When O_i near the SiO2/4H-SiC(11-20) interface (1.7 Å into the amorphous SiO2 from interface 1, bonded to 1 O + 1 Si at charge 0, bonded to 2 Si at charge -2) is calculated with HSE06 (remark: one site in one model; its rebonding leaves an atom further out short of a bond; its depth differs with its charge), the net spin moment of the cell at charge -2 is 0.00 μB, the shortest bond distance from the O atom, to a neighbouring Si, charge state -2 is 1.610 Å and the IAO charge of the O atom, charge state -2 is -0.92 e.

When Fe on Pt's site in free-standing monolayer 1T-PtS2 is calculated with HSE06 (remark: such sites, shapes and spins missed their lab check), the spin magnetic moment per supercell, charge state -1 is 5 μB, the d(Fe–S) to the nearest neighbour at q = -1 is 2.46 Å and the Bader charge on Fe (q = -1) is 1.42 e.

When a Ge dangling bond (backed by two Si and one Ge) with P in place of the Ge near the interface of SiO2 on relaxed Si0.25Ge0.75(001) (1.4 Å into the Si0.25Ge0.75 from interface 1) is calculated with HSE06 (remark: one site in one model), the net spin moment of the cell at charge 0 is 0.00 μB, the shortest bond distance from the P atom, to a neighbouring Si, charge state 0 is 2.271 Å and the IAO charge of the P atom, charge state 0 is -0.23 e.